Compound	Space group	Case	experiment	Functional	Remark	Result
tetragonal silicon disulfide	I-42d, no. 122	(110) surface plane, d_slab = 5.7 Å	-	SevenNet-0 (machine-learned potential)	-	surface energy 0.52 J/m2
O4 Ru1 Ti1	P-42₁m, no. 113	neutral oxygen monovacancy (next to 1 Ru and 2 Ti), 24-atom host supercell, chemical potentials taken from the elemental phases	-	AM05	doubtful: it includes the strain energy of another functional's geometry	formation energy 3.03 eV
Ni1 Ru1 Si4	P4/mmm, no. 123	-	-	SCAN	-	density of states within about 0.4 eV of the Fermi level 0.338 states/eV per atom
nickel oxide	R-3m, no. 166	-	ordered moment = 2 μB (rhombohedral, for Ni, neutron diffraction)	HSE	-	largest spin moment on one atom 1.644 μB
Al1 Ga1 Sb2	Cm, no. 8	-	-	PET-MAD-S 1.6 (machine-learned potential)	-	volume 24.2 Å³/atom
As2 Hf1 Ni4	P4₂/mnm, no. 136	-	-	GGA-PBE	-	formation energy -0.49 eV/atom
Al1 Ga2 In1 O6	Cm, no. 8	-	-	GGA-PBE	-	lattice constant a 12.73 Å; lattice constant b 3.136 Å; lattice constant c 5.956 Å
Fe1 P1 Ta1	Pnma, no. 62	(010) surface plane, d_slab = 7.1 Å	-	MACE-MPA-0 (machine-learned potential)	-	surface energy 2.51 J/m2